Simulation summary

amorphous Ga2O3, O atom (bonded to 3 Ga at 1.87 to 1.97 Å), defect-free, quenched sample 8 / r2SCAN (remark: such values missed their lab check; a learned potential made the glass) / ¹⁷O C_Q: 5.61 MHz / electric field gradient asymmetry parameter: 0.56